DFT results

triclinic Cd4Zn2Te5S (space group P1)
functional: PET-MAD-S 1.6+D3(BJ) (machine-learned potential)
transverse elastic wave velocity in the polycrystal: 1.722 km/s
Debye temperature from elastic constants: 184.4 K